| Compound | System | Functional | Remark | Mean energy of the Sb p level in the conduction band (above the valence band edge) [eV] | Bottom of the Sb p level in the conduction band (above the valence band edge) [eV] | Top of the Sb p level in the conduction band (above the valence band edge) [eV] | Filling of the Sb p level in the conduction band [%] | Share on Sb of the Sb p level in the conduction band [%] |
|---|---|---|---|---|---|---|---|---|
| InGaZnO4 (R3m) with Sb on 11.1% of the Zn sites (1.4×10²¹ cm⁻³) | crystal with Ga and Zn in separate layers, periodic array of neutral dopants, at the undoped r2SCAN lattice, site symmetry m, no spin-orbit coupling | HSE06 on r2SCAN geometries | not checked against measurements; another form is close in energy, and other methods may prefer it | 6.23 | 6.17 | 6.28 | 0.0 | 30 |